Relaxed structures from a DFT study of these cases:
- a Si vacancy with added 4 H near the interface of Si4O5N2 on Si(001)
- a Si vacancy near the interface of Si4O5N2 on Si(001)

They can include metastable forms and reference structures, such as a clean host or a free molecule. Learned potentials proposed many of the starting structures, and made any amorphous part.

A periodic cell (H10N22O54Si153, charge +5, net moment 1 μB), relaxed in r2SCAN:
239
Lattice="11.5491 0 0 0 11.5491 0 -0.5436 -0.5228 28.8671" pbc="T T T"
O 10.901 7.311 0.172
O 0.391 11.355 0.33
O 3.305 11.338 0.368
Si 10.292 11.434 0.48
Si 2.184 3.549 0.641
Si 9.279 3.858 0.563
O 5.158 6.024 0.603
Si 4.583 7.539 0.644
Si 4.951 11.285 0.616
Si 5.189 3.277 0.805
Si 9.453 7.456 1.001
Si 2.279 7.583 1.002
Si 1.838 11.358 1.13
Si 9.551 1.802 1.815
O 5.582 8.099 1.809
Si 5.475 5.237 2.04
Si 1.787 5.525 2.033
Si 9.53 9.589 1.96
Si 5.501 1.478 2.165
Si 9.372 5.525 2.235
Si 1.825 1.842 2.264
Si 5.542 9.666 2.312
Si 1.807 9.399 2.39
Si 7.597 1.724 3.276
Si 11.338 1.865 3.412
Si 7.391 5.6 3.42
Si 11.397 5.554 3.417
Si 7.619 9.665 3.407
Si 3.643 5.539 3.497
Si 11.318 9.475 3.501
Si 3.699 1.722 3.631
Si 3.672 9.561 3.739
Si 7.501 3.656 4.743
Si 7.504 7.612 4.701
Si 7.593 -0.06 4.835
Si 11.365 7.5 4.799
Si 11.364 11.449 4.792
Si 3.701 3.685 4.93
Si 11.376 3.713 4.867
Si 3.709 7.494 4.87
Si 3.656 11.434 5.063
Si 9.413 7.538 6.119
Si 1.668 -0.109 6.249
Si 9.481 -0.1 6.202
Si 1.747 3.684 6.233
Si 5.653 3.672 6.215
Si 9.419 3.706 6.162
Si 1.739 7.539 6.169
Si 5.65 7.556 6.174
Si 5.672 11.43 6.231
Si 5.652 5.629 7.543
Si 9.433 5.638 7.527
Si 1.731 9.474 7.523
Si 5.632 9.476 7.546
Si 9.463 9.474 7.498
Si 1.735 1.785 7.608
Si 5.634 1.775 7.596
Si 9.467 1.803 7.567
Si 1.756 5.633 7.565
Si 3.689 1.762 8.913
Si 7.553 1.772 8.934
Si 11.373 1.787 8.946
Si 3.708 5.642 8.903
Si 7.547 5.641 8.932
Si 11.365 5.645 8.908
Si 3.665 9.494 8.86
Si 7.557 9.474 8.896
Si 11.371 9.485 8.886
Si 3.698 3.688 10.245
Si 3.679 7.598 10.244
Si -0.157 -0.158 10.284
Si 3.678 -0.164 10.261
Si 7.544 -0.163 10.274
Si -0.158 3.709 10.269
Si 7.541 3.701 10.264
Si -0.151 7.59 10.258
Si 7.549 7.574 10.281
Si 5.597 -0.163 11.615
Si 9.464 -0.156 11.636
Si 1.782 3.672 11.611
Si 5.615 3.697 11.609
Si 9.466 3.668 11.604
Si 1.767 7.568 11.643
Si 9.493 7.606 11.626
Si 5.594 7.654 11.61
Si 1.777 -0.167 11.655
Si 1.782 5.592 12.946
Si 9.528 5.625 12.866
Si 5.549 5.687 12.855
Si 1.764 1.763 13.017
Si 5.613 1.75 12.962
Si 9.44 1.757 12.998
Si 9.454 9.508 13.045
Si 1.826 9.476 13.054
Si 5.649 9.543 13.077
Si 7.542 5.786 14.035
Si -0.136 5.452 14.295
Si 3.688 5.659 14.319
Si -0.189 1.691 14.363
Si 7.506 1.742 14.36
Si 3.717 1.797 14.354
Si -0.136 9.455 14.364
Si 3.744 9.505 14.479
Si 7.577 9.652 14.502
Si 7.339 3.873 15.276
Si -0.201 7.42 15.487
Si 7.483 7.572 15.571
Si 3.713 3.74 15.718
Si -0.192 -0.213 15.796
Si 3.775 -0.065 15.797
Si 11.225 3.556 15.787
Si 3.84 7.522 15.783
Si 7.643 0.014 16.038
H 2.57 7.39 16.574
Si 9.431 7.057 16.697
Si 9.051 3.858 16.757
Si 5.666 4.445 16.835
Si 1.765 0.1 17.003
H 1.748 1.739 17.001
Si 1.741 3.412 16.967
Si 5.783 6.797 16.96
Si 5.616 0.009 17.296
N 9.299 5.445 17.428
Si 9.681 -0.01 17.474
H 1.583 7.646 17.657
O 8.335 2.768 17.801
O 5.403 10.146 18.177
H 10.906 7.854 18.312
N 5.675 1.376 18.433
O 6.094 3.979 18.381
N 9.889 7.675 18.434
O 1.056 7.974 18.411
O 10.271 1.136 18.529
O 6.285 6.994 18.513
O 9.493 10.245 18.46
Si 6.935 2.608 18.634
O 1.963 3.675 18.561
Si 9.711 5.976 18.963
Si 1.874 0.025 19.394
O 3.388 8.728 19.422
O -0.356 5.526 19.462
Si 9.352 9.013 19.483
Si 4.457 9.986 19.497
N 3.586 -0.066 19.585
Si 1.811 8.576 19.701
Si 4.584 1.347 19.809
Si 7.112 7.046 19.904
Si 10.857 1.367 20.041
N 1.049 1.509 19.963
N 7.792 8.65 20.014
O 7.449 2.301 20.123
Si 1.963 3.011 20.065
N 8.502 5.944 20.12
N 1.206 10.109 20.142
N 3.515 2.53 20.592
O 7.552 -0.328 20.785
O 1.464 7.175 20.829
O 10.409 9.067 20.755
O 5.386 9.667 20.774
O 10.562 0.051 20.926
O 10.177 2.574 20.886
Si 0.362 5.558 20.897
H 6.123 6.8 20.947
O 1.347 4.276 20.994
Si 6.986 9.735 21.078
Si 7.082 1.166 21.248
Si -0.129 10.282 21.244
N 5.4 1.157 21.352
H 1.932 7.264 21.682
Si 8.967 5.647 21.761
H 2.939 0.506 22.08
Si 3.916 1.599 22.106
N 10.723 5.85 22.062
O 8.589 4.152 22.21
Si 9.267 2.684 22.271
O 8.055 1.615 22.453
O 8.065 6.724 22.533
O 7.285 9.27 22.6
O 0.508 10.413 22.713
Si 7.194 7.824 23.341
O 5.61 7.435 23.364
O 10.208 2.489 23.553
O 3.963 2.049 23.661
Si 10.935 6.156 23.777
H 1 4.523 23.913
O 10.819 7.746 24.072
Si 0.999 10.93 24.216
N 0.852 5.447 24.31
O 3.202 8.11 24.319
O 2.515 -0.053 24.37
H 7.053 4.357 24.364
O 9.595 5.535 24.444
O 0.059 0.603 24.659
Si 4.684 7.526 24.696
Si 3.581 1.046 24.936
N 7.818 7.755 24.926
Si 10.475 1.706 24.951
N 0.862 9.507 25.139
N 7.073 4.965 25.17
Si 8.348 6.087 25.338
Si 10.891 8.774 25.35
O 4.91 0.277 25.435
O 4.566 6.046 25.381
O 9.775 9.936 25.401
Si 2.183 8.528 25.545
O 9.189 0.949 25.574
N 5.363 8.637 25.819
O 10.972 2.836 25.977
Si 1.339 5.564 25.984
Si 7.047 8.845 26.045
N 7.268 10.564 26.027
O 3.01 1.959 26.14
Si 5.7 5.162 26.171
O 1.786 7.097 26.193
Si 8.894 11.039 26.22
O 2.459 4.482 26.414
Si 5.936 -0.066 26.658
O 10.853 7.932 26.721
O 2.948 9.402 26.655
N 5.078 3.683 26.795
Si 3.389 3.294 27.01
N -0.006 5.278 27.026
N 8.852 6.16 26.953
Si 4.442 9.117 27.172
O 6.499 1.311 27.303
Si -0.411 3.64 27.359
O 6.268 6.052 27.417
Si 10.44 6.529 27.434
O 7.438 8.393 27.561
O 9.248 11.038 27.812
Si 6.076 2.765 27.911
N 5.093 10.553 27.889
Si 7.602 6.805 27.953
O 0.707 2.834 28.197
O 4.353 7.903 28.217
O 9.883 3.617 28.342
O 7.413 3.473 28.482
H 1.204 7.314 28.52
N 3.179 2.981 28.737

A periodic cell (H10N22O54Si153, charge +5, net moment 1 μB), relaxed in r2SCAN:
239
Lattice="11.5491 0 0 0 11.5491 0 -0.5436 -0.5228 28.8671" pbc="T T T"
O 10.917 7.296 0.133
O 0.423 11.358 0.338
O 3.325 11.337 0.375
Si 9.302 3.832 0.534
Si 10.323 11.418 0.505
O 5.176 6.031 0.618
Si 4.968 11.279 0.636
Si 2.185 3.568 0.692
Si 4.601 7.546 0.666
Si 5.174 3.278 0.829
Si 9.486 7.452 0.994
Si 2.303 7.595 1.033
Si 1.863 11.367 1.153
Si 9.585 1.797 1.815
O 5.605 8.104 1.827
Si 9.577 9.58 1.971
Si 5.5 5.238 2.052
Si 1.823 5.541 2.067
Si 5.518 1.478 2.178
Si 9.426 5.51 2.206
Si 1.86 1.843 2.292
Si 5.578 9.674 2.323
Si 1.849 9.42 2.417
Si 7.627 1.733 3.285
Si 11.366 1.871 3.431
Si 7.44 5.598 3.411
Si 11.428 5.568 3.437
Si 7.66 9.667 3.419
Si 3.687 5.559 3.53
Si 11.359 9.478 3.527
Si 3.733 1.731 3.668
Si 3.722 9.584 3.769
Si 7.546 7.611 4.705
Si 11.4 -0.086 4.808
Si 7.629 -0.05 4.849
Si 7.541 3.665 4.755
Si 11.401 7.509 4.818
Si 11.414 3.722 4.878
Si 3.752 7.517 4.895
Si 3.746 3.699 4.958
Si 3.701 11.455 5.105
Si 9.453 7.552 6.137
Si 9.522 -0.083 6.221
Si 9.459 3.723 6.181
Si 1.778 7.554 6.191
Si 5.7 7.573 6.199
Si 1.705 -0.09 6.278
Si 5.725 -0.093 6.278
Si 1.783 3.702 6.255
Si 5.701 3.69 6.251
Si 9.477 5.658 7.547
Si 1.764 9.489 7.545
Si 9.506 9.49 7.514
Si 1.772 1.809 7.639
Si 9.514 1.823 7.591
Si 1.796 5.653 7.589
Si 5.704 5.652 7.578
Si 5.686 9.491 7.582
Si 5.699 1.805 7.661
Si -0.143 5.672 8.935
Si 3.748 5.667 8.929
Si -0.138 9.504 8.914
Si 3.702 9.514 8.88
Si 7.622 9.498 8.932
Si -0.136 1.816 8.986
Si 3.724 1.795 8.955
Si 7.638 1.809 9.005
Si 7.605 5.67 8.968
Si 7.622 -0.151 10.329
Si -0.119 -0.14 10.315
Si 3.709 -0.146 10.286
Si -0.118 3.748 10.31
Si 3.735 3.729 10.292
Si 7.638 3.758 10.336
Si -0.111 7.616 10.295
Si 3.716 7.623 10.274
Si 7.622 7.6 10.325
Si 5.644 -0.15 11.615
Si 5.679 3.725 11.621
Si 5.65 7.684 11.612
Si 1.806 -0.15 11.688
Si 9.544 -0.148 11.722
Si 1.804 3.731 11.664
Si 9.564 3.767 11.724
Si 1.802 7.601 11.682
Si 9.562 7.639 11.7
Si 5.645 5.718 12.85
Si 5.658 1.763 12.95
Si 1.783 1.799 13.028
Si 9.478 1.804 13.035
Si 1.817 5.652 13.028
Si 9.675 5.735 13.055
Si 1.855 9.499 13.107
Si 5.701 9.564 13.078
Si 9.543 9.505 13.163
Si 7.607 5.824 14.083
Si 3.753 1.811 14.315
Si 3.786 5.71 14.287
Si 7.527 1.739 14.369
Si -0.16 1.767 14.394
Si -0.035 9.465 14.537
Si 3.801 9.508 14.469
Si 7.602 9.673 14.526
Si 0.044 5.67 14.601
Si 7.328 3.87 15.257
Si 3.758 3.771 15.647
Si 7.516 7.614 15.612
Si 3.796 -0.047 15.749
Si -0.225 -0.131 15.831
Si 11.203 3.624 15.848
Si 3.881 7.533 15.778
Si 7.625 0.022 16.06
Si 0.06 7.646 16.085
H 2.646 7.364 16.59
Si 1.767 3.382 16.813
Si 8.985 3.865 16.782
Si 5.674 4.462 16.828
Si 9.436 7.108 16.774
Si 1.78 0.112 16.911
H 1.835 1.786 17.027
Si 5.795 6.809 16.966
Si 5.581 0.011 17.287
N 9.18 5.469 17.413
Si 9.619 -0.052 17.51
O 0.826 8.032 17.775
O 8.273 2.8 17.853
O 5.326 10.132 18.122
O 6.003 3.955 18.393
N 5.61 1.347 18.463
H 10.8 7.796 18.457
O 9.416 10.184 18.477
O 10.155 1.097 18.581
O 2.24 3.683 18.552
H 3.122 4.102 18.563
O 6.173 6.957 18.558
N 9.789 7.616 18.569
Si 6.863 2.594 18.666
Si 9.553 5.9 18.982
Si 1.562 8.564 19.122
O 3.18 8.724 19.082
Si 1.798 0 19.255
O 11.025 5.336 19.394
Si 4.313 9.91 19.381
N 3.49 -0.117 19.578
Si 9.247 8.988 19.55
Si 4.527 1.258 19.84
N 1.019 10.053 19.831
N 0.986 1.522 19.858
Si 7.006 6.99 19.947
N 7.686 8.595 20.044
Si 10.789 1.346 20.06
Si 1.929 2.934 20.145
N 8.362 5.848 20.141
O 7.367 2.27 20.155
O 1.278 7.098 20.352
N 3.479 2.483 20.634
O 5.222 9.541 20.667
Si 0.254 5.528 20.784
O 10.317 9.062 20.804
O 7.422 11.154 20.753
O 10.129 2.548 20.918
O 1.285 4.261 20.901
O 10.595 0.038 20.973
H 6.011 6.75 20.986
H 1.882 7.28 21.097
Si 6.816 9.676 21.054
Si -0.119 10.222 21.165
Si 7.023 1.106 21.26
N 5.337 1.075 21.38
Si 8.894 5.61 21.78
N 10.674 5.831 22.003
H 2.87 0.484 22.1
Si 3.878 1.544 22.155
O 8.524 4.114 22.239
Si 9.21 2.65 22.304
O 8.023 1.542 22.447
O 8.018 6.737 22.505
O 7.106 9.25 22.585
O 0.683 10.328 22.561
Si 7.127 7.804 23.344
O 5.565 7.352 23.384
O 10.147 2.492 23.587
O 3.941 2.022 23.689
Si 10.912 6.151 23.734
H 0.92 4.479 23.905
O 10.793 7.741 24.01
Si 1.029 10.867 24.12
N 0.813 5.419 24.277
O 3.194 8.092 24.326
O 2.519 -0.083 24.379
H 7.016 4.348 24.37
O 9.554 5.542 24.385
O 0.022 0.526 24.451
Si 4.659 7.497 24.726
Si 10.513 1.647 24.931
N 7.793 7.755 24.909
Si 3.573 1.015 24.975
N 0.854 9.474 25.077
N 7.045 4.966 25.167
Si 8.325 6.084 25.323
Si 10.88 8.748 25.31
O 4.919 0.263 25.442
O 4.536 6.031 25.432
O 9.767 9.905 25.396
Si 2.167 8.497 25.54
O 9.246 0.914 25.612
N 5.349 8.632 25.821
O -0.419 2.725 25.952
Si 1.317 5.525 25.957
Si 7.032 8.841 26.047
N 7.273 10.56 26.037
O 3.005 1.924 26.177
Si 5.687 5.148 26.198
O 1.766 7.057 26.167
Si 8.908 11.007 26.248
O 2.435 4.437 26.382
Si 5.943 -0.072 26.677
O 10.864 7.881 26.662
O 2.92 9.368 26.662
N 5.067 3.667 26.809
N 8.844 6.152 26.929
Si 3.377 3.28 27.03
N -0.03 5.223 26.988
Si 4.424 9.114 27.18
O 6.502 1.309 27.317
Si -0.403 3.576 27.332
O 6.273 6.04 27.431
Si 10.439 6.494 27.402
O 7.44 8.38 27.553
O 9.266 10.985 27.832
Si 6.06 2.754 27.942
N 5.085 10.548 27.89
Si 7.611 6.795 27.955
O 9.797 3.504 28.18
O 4.363 7.902 28.227
O 0.669 2.841 28.279
O 7.373 3.477 28.548
H 1.221 7.309 28.548
N 3.165 2.993 28.753

A periodic cell (H10N22O54Si153, charge +5, net moment 1 μB), relaxed in r2SCAN:
239
Lattice="11.5491 0 0 0 11.5491 0 -0.5436 -0.5228 28.8671" pbc="T T T"
O 10.866 7.308 0.156
O 3.287 11.339 0.407
O 0.387 11.36 0.363
Si 9.249 3.822 0.508
Si 10.286 11.419 0.506
O 5.104 6.022 0.628
Si 4.933 11.284 0.634
Si 2.122 3.559 0.712
Si 4.559 7.548 0.67
Si 5.099 3.257 0.828
Si 9.437 7.466 1.013
Si 2.262 7.594 1.041
Si 1.825 11.37 1.173
Si 9.555 1.802 1.825
O 5.587 8.102 1.817
Si 5.455 5.225 2.05
Si 9.543 9.587 1.997
Si 1.798 5.54 2.091
Si 5.494 1.475 2.193
Si 9.406 5.503 2.196
Si 1.827 1.843 2.328
Si 5.554 9.665 2.329
Si 1.815 9.41 2.436
Si 7.605 1.736 3.292
Si 11.334 1.876 3.446
Si 7.415 5.588 3.396
Si 11.399 5.567 3.441
Si 7.63 9.674 3.435
Si 3.662 5.555 3.543
Si 11.328 9.494 3.541
Si 3.714 1.728 3.68
Si 3.694 9.58 3.773
Si 7.539 7.604 4.701
Si 11.39 -0.082 4.831
Si 7.532 3.671 4.761
Si 11.396 7.511 4.825
Si 7.618 -0.044 4.862
Si 11.401 3.728 4.896
Si 3.751 7.512 4.905
Si 3.738 3.698 4.972
Si 3.699 11.445 5.116
Si 9.444 7.564 6.138
Si 9.51 -0.072 6.236
Si 9.449 3.732 6.19
Si 1.775 7.566 6.194
Si 5.701 7.58 6.201
Si 1.701 -0.079 6.289
Si 5.72 -0.082 6.289
Si 1.778 3.71 6.263
Si 5.697 3.7 6.252
Si 9.49 5.67 7.549
Si 9.517 9.498 7.522
Si 1.789 1.817 7.649
Si 9.522 1.833 7.6
Si 1.813 5.662 7.592
Si 5.714 5.66 7.579
Si 1.786 9.498 7.554
Si 5.704 9.499 7.584
Si 5.707 1.821 7.662
Si -0.126 5.693 8.933
Si 3.766 5.683 8.931
Si -0.123 9.518 8.917
Si 3.727 9.525 8.887
Si 7.631 9.512 8.94
Si -0.122 1.833 8.988
Si 3.744 1.812 8.962
Si 7.641 1.83 9.004
Si 7.616 5.689 8.964
Si -0.086 -0.122 10.312
Si 3.753 -0.131 10.288
Si 7.637 -0.124 10.324
Si 3.769 3.748 10.295
Si -0.08 3.769 10.304
Si 7.675 3.777 10.329
Si -0.077 7.63 10.298
Si 3.751 7.634 10.278
Si 7.648 7.612 10.325
Si 5.676 -0.139 11.643
Si 5.721 3.745 11.616
Si 5.682 7.69 11.624
Si 1.85 -0.129 11.678
Si 9.56 -0.11 11.695
Si 1.84 3.76 11.663
Si 9.603 3.812 11.712
Si 1.842 7.616 11.684
Si 9.586 7.659 11.693
Si 5.708 5.723 12.861
Si 1.84 1.821 13.013
Si 5.716 1.796 12.956
Si 9.535 1.844 13.007
Si 1.872 5.673 13.037
Si 9.743 5.763 13.059
Si 1.895 9.524 13.093
Si 9.551 9.55 13.118
Si 5.736 9.559 13.102
Si 7.675 5.847 14.091
Si 3.804 1.851 14.317
Si 3.848 5.71 14.292
Si -0.1 1.793 14.369
Si 7.605 1.781 14.356
Si -0.039 9.528 14.447
Si 3.825 9.509 14.488
Si 7.649 9.662 14.542
Si 0.105 5.759 14.608
Si 7.43 3.9 15.28
Si 3.872 -0.015 15.725
Si 3.842 3.792 15.695
Si 7.658 7.597 15.652
Si -0.178 -0.101 15.799
Si -0.251 3.66 15.8
Si 3.951 7.518 15.791
Si 7.711 0.055 16.02
Si 0.069 7.808 16.048
H 2.756 7.231 16.622
Si 1.831 3.391 16.839
Si 9.109 3.866 16.793
Si 1.846 0.127 16.851
Si 5.779 4.488 16.853
Si 5.887 6.837 16.948
Si 9.572 7.138 16.898
H 1.92 1.819 17.084
Si 5.685 0.108 17.242
O 0.959 8.379 17.39
Si 9.674 -0.086 17.507
N 9.403 5.424 17.461
O 8.379 2.804 17.852
O 5.525 10.238 18.079
N 5.685 1.433 18.424
O 6.149 4.014 18.415
O 9.456 10.144 18.442
O 6.218 6.986 18.545
O 10.177 1.065 18.583
O 2.097 3.776 18.641
N 9.792 7.558 18.591
Si 6.972 2.625 18.673
H 2.874 4.358 18.722
O 3.272 8.958 18.708
Si 1.652 8.691 18.839
H 0.122 5.151 18.881
Si 9.557 5.955 19.044
Si 1.866 0.009 19.184
Si 4.412 9.994 19.246
N 3.575 -0.045 19.481
Si 9.359 8.913 19.512
O 11.049 5.233 19.622
O 1.501 7.313 19.719
N 1.086 10.101 19.715
Si 4.588 1.317 19.793
N 1.01 1.452 19.804
Si 7.051 7.005 19.935
Si 10.815 1.288 20.064
N 7.775 8.573 20.067
O 7.461 2.227 20.15
Si 1.916 2.827 20.189
N 8.345 5.783 20.172
H 2.064 7.307 20.504
N 3.503 2.481 20.614
O 5.251 9.531 20.559
O 7.44 11.113 20.739
O 10.416 9.025 20.777
O 10.136 2.479 20.938
O 10.649 -0.015 20.975
H 6.03 6.784 20.956
Si 6.838 9.633 21.015
O 1.121 3.885 21.119
Si -0.019 10.18 21.082
Si 7.066 1.061 21.241
Si 0.315 5.32 21.213
N 5.383 1.107 21.341
Si 8.762 5.484 21.821
H 2.933 0.426 22.054
Si 3.911 1.516 22.117
N 10.492 5.641 22.137
Si 9.195 2.575 22.308
O 8.388 3.982 22.255
O 8.055 1.426 22.459
O 0.762 10.291 22.503
O 7.909 6.608 22.579
O 7.038 9.181 22.564
Si 7.047 7.75 23.346
O 5.484 7.309 23.41
O 10.126 2.492 23.61
O 3.925 1.988 23.66
Si 10.776 6.067 23.813
H 0.711 4.355 24.047
O 10.69 7.666 24.049
Si 1.004 10.824 24.065
N 0.697 5.335 24.323
O 3.126 8.079 24.34
O 2.482 -0.108 24.375
O -0.022 0.475 24.4
H 6.934 4.317 24.451
O 9.457 5.462 24.523
Si 4.585 7.488 24.742
Si 3.531 0.999 24.946
Si 10.504 1.61 24.922
N 7.707 7.733 24.928
N 0.783 9.442 25.046
N 6.947 4.955 25.234
Si 10.814 8.714 25.306
O 4.875 0.261 25.446
Si 8.223 6.072 25.383
O 9.7 9.871 25.405
O 4.446 6.044 25.496
Si 2.088 8.473 25.538
O 9.236 0.893 25.626
N 5.277 8.643 25.825
O -0.399 2.67 25.96
Si 1.232 5.499 25.98
N 7.225 10.559 26.049
O 2.956 1.916 26.148
Si 6.963 8.84 26.05
O 1.684 7.031 26.166
Si 8.866 10.99 26.247
Si 5.597 5.159 26.251
O 2.349 4.418 26.43
Si 5.895 -0.071 26.675
O 10.804 7.87 26.681
O 2.831 9.345 26.675
N 4.989 3.665 26.843
Si 3.307 3.254 27.028
N -0.115 5.2 27.022
N 8.756 6.163 26.988
Si 4.347 9.121 27.174
O 6.454 1.31 27.328
Si -0.478 3.543 27.326
Si 10.364 6.489 27.422
O 6.191 6.047 27.488
O 7.352 8.396 27.573
O 9.227 10.967 27.84
N 5.019 10.556 27.887
Si 5.99 2.746 27.953
Si 7.527 6.82 27.996
O 9.67 3.421 28.087
O 4.3 7.921 28.243
O 0.545 2.84 28.356
O 7.275 3.479 28.612
H 1.172 7.302 28.56
N 3.087 2.951 28.756

A periodic cell (H10N22O54Si153, charge +2), relaxed in r2SCAN:
239
Lattice="11.5491 0 0 0 11.5491 0 -0.5436 -0.5228 28.8671" pbc="T T T"
O 10.871 7.321 0.168
O 3.279 11.329 0.312
O 0.378 11.364 0.286
Si 10.285 11.428 0.494
Si 9.254 3.845 0.555
O 5.102 6.028 0.575
Si 4.54 7.546 0.641
Si 4.919 11.263 0.623
Si 2.146 3.56 0.681
Si 5.136 3.276 0.835
Si 9.434 7.473 1.028
Si 2.244 7.595 1.015
Si 1.824 11.359 1.116
Si 9.541 1.797 1.805
O 5.557 8.083 1.796
Si 5.439 5.241 2.019
Si 1.773 5.535 2.029
Si 9.538 9.604 1.971
Si 5.465 1.457 2.141
Si 1.816 1.823 2.248
Si 9.37 5.519 2.216
Si 5.526 9.668 2.268
Si 1.799 9.433 2.374
Si 7.569 1.725 3.26
Si 11.331 1.862 3.415
Si 7.372 5.603 3.395
Si 11.388 5.567 3.427
Si 7.6 9.663 3.388
Si 3.635 5.57 3.502
Si 11.328 9.468 3.518
Si 3.682 1.726 3.638
Si 3.681 9.572 3.723
Si 7.489 3.658 4.725
Si 7.493 7.611 4.686
Si 7.574 -0.059 4.819
Si 11.351 7.508 4.808
Si 11.354 11.456 4.791
Si 3.695 3.695 4.909
Si 11.372 3.711 4.857
Si 3.695 7.522 4.862
Si 3.64 11.445 5.05
Si 9.402 7.54 6.124
Si 9.469 -0.1 6.197
Si 1.745 3.693 6.23
Si 5.641 3.682 6.208
Si 9.409 3.714 6.155
Si 1.737 7.545 6.176
Si 5.64 7.562 6.169
Si 5.656 11.434 6.222
Si 1.669 -0.107 6.254
Si 5.655 5.639 7.541
Si 9.424 5.644 7.53
Si 1.719 9.48 7.531
Si 5.627 9.482 7.541
Si 9.448 9.479 7.506
Si 1.738 1.793 7.607
Si 5.631 1.78 7.588
Si 9.457 1.81 7.562
Si 1.755 5.642 7.567
Si 3.693 1.77 8.923
Si 7.544 1.783 8.935
Si 11.375 1.795 8.943
Si 3.71 5.649 8.906
Si 7.541 5.649 8.939
Si 11.366 5.653 8.909
Si 3.665 9.501 8.864
Si 7.544 9.484 8.903
Si 11.37 9.49 8.895
Si 3.69 -0.16 10.274
Si 7.549 -0.151 10.283
Si -0.152 -0.148 10.289
Si -0.155 3.718 10.268
Si 3.708 3.702 10.259
Si 7.54 3.71 10.27
Si -0.153 7.597 10.271
Si 3.681 7.606 10.254
Si 7.547 7.584 10.292
Si 9.475 -0.164 11.644
Si 5.612 -0.148 11.638
Si 1.784 3.697 11.616
Si 5.623 3.733 11.635
Si 9.468 3.682 11.596
Si 9.489 7.614 11.631
Si 5.595 7.66 11.626
Si 1.79 -0.171 11.664
Si 1.773 7.575 11.656
Si 9.535 5.627 12.859
Si 5.544 5.715 12.915
Si 1.78 1.776 13.005
Si 5.627 1.781 12.979
Si 9.457 1.766 12.977
Si 1.759 5.604 12.975
Si 1.818 9.481 13.082
Si 5.68 9.548 13.094
Si 9.506 9.51 13.067
Si 7.569 5.814 14.051
Si -0.172 1.679 14.338
Si -0.174 5.561 14.31
Si 7.542 1.766 14.352
Si 3.722 1.865 14.362
Si 3.657 5.719 14.373
Si -0.119 9.327 14.423
Si 3.771 9.508 14.474
Si 7.625 9.617 14.513
Si 7.388 3.891 15.286
Si 7.706 7.556 15.64
Si -0.295 3.577 15.703
Si 0.203 7.374 15.716
Si -0.172 -0.246 15.758
Si 3.812 -0.028 15.752
Si 3.728 3.797 15.776
Si 3.911 7.571 15.848
Si 7.695 0.02 16
Si 9.129 3.857 16.741
Si 9.732 7.073 16.734
Si 5.725 4.488 16.839
H 2.806 7.559 16.835
Si 1.795 0.157 16.914
Si 5.91 6.841 16.913
H 1.778 1.821 17.017
Si 1.712 3.501 16.968
Si 5.67 0.082 17.225
N 9.478 5.403 17.447
Si 9.711 -0.056 17.451
O 8.398 2.793 17.814
O 5.501 10.225 18.127
N 5.705 1.436 18.389
O 6.16 4.026 18.399
O 9.535 10.194 18.439
O 10.251 1.092 18.54
O 6.296 7.005 18.515
N 9.979 7.603 18.502
Si 6.987 2.643 18.619
O 1.714 3.796 18.626
H 0.027 7.696 18.594
O 1.051 7.638 18.725
H 0.276 4.96 18.949
Si 9.685 5.993 18.982
O 3.408 8.841 19.18
Si 1.901 0.108 19.268
Si 1.842 8.798 19.392
Si 9.436 8.934 19.441
Si 4.515 10.059 19.398
N 3.614 -0.016 19.517
O -0.326 5.378 19.616
Si 4.599 1.401 19.744
N 1.026 1.488 19.92
Si 7.138 7.041 19.885
Si 10.833 1.337 20.039
N 7.857 8.621 20.017
N 1.19 10.206 19.983
O 7.477 2.276 20.11
Si 1.899 2.975 20.074
N 8.484 5.874 20.137
N 3.492 2.549 20.525
O 10.47 9.052 20.748
O 5.389 9.638 20.685
O 7.524 -0.356 20.758
O 10.145 2.537 20.896
H 6.145 6.817 20.933
O 10.57 0.039 20.959
Si 6.994 9.692 21.032
Si 7.072 1.14 21.215
O 1.196 3.997 21.157
Si 0.407 5.417 21.19
Si -0.09 10.273 21.189
N 5.388 1.192 21.301
O 1.491 6.642 21.268
Si 8.877 5.556 21.786
H 2.922 0.51 22.016
Si 3.897 1.604 22.05
N 10.593 5.714 22.128
H 2.01 6.681 22.084
O 8.462 4.065 22.222
Si 9.22 2.634 22.274
O 8.037 1.533 22.446
O 8 6.655 22.558
O 7.229 9.222 22.568
O 0.632 10.385 22.619
Si 7.142 7.788 23.335
O 5.559 7.399 23.366
O 3.935 2.042 23.61
O 10.157 2.491 23.566
Si 10.834 6.111 23.813
H 0.777 4.406 24.031
O 10.75 7.708 24.069
Si 1.003 10.902 24.156
N 0.764 5.385 24.313
O 3.163 8.082 24.299
O 2.503 -0.054 24.352
H 7.009 4.331 24.419
O 0.016 0.558 24.547
O 9.516 5.495 24.508
Si 4.643 7.514 24.704
Si 3.563 1.06 24.91
Si 10.474 1.677 24.94
N 7.763 7.75 24.924
N 0.822 9.484 25.081
N 7.006 4.967 25.202
Si 10.849 8.756 25.334
O 4.898 0.302 25.406
O 4.513 6.047 25.41
Si 8.275 6.087 25.379
O 9.738 9.92 25.394
Si 2.139 8.505 25.517
O 9.199 0.932 25.594
N 5.316 8.647 25.803
O 11.042 2.787 25.953
Si 1.278 5.538 25.986
Si 6.997 8.854 26.041
N 7.235 10.573 26.012
O 2.98 1.974 26.103
O 1.725 7.074 26.147
Si 5.643 5.162 26.212
Si 8.867 11.024 26.237
O 2.405 4.468 26.414
O 2.897 9.385 26.621
Si 5.9 -0.056 26.656
O 10.825 7.915 26.703
N 5.029 3.682 26.815
Si 3.342 3.287 27.033
N -0.069 5.256 27.02
N 8.797 6.183 26.98
Si 4.391 9.127 27.165
O 6.462 1.324 27.297
Si -0.448 3.606 27.353
O 6.227 6.072 27.433
Si 10.396 6.524 27.441
O 7.386 8.409 27.557
O 9.21 11.004 27.819
N 5.049 10.561 27.861
Si 6.02 2.761 27.95
Si 7.556 6.83 27.991
O 0.644 2.841 28.244
O 9.772 3.541 28.221
O 4.304 7.904 28.197
O 7.346 3.482 28.526
H 1.182 7.304 28.521
N 3.128 2.969 28.734
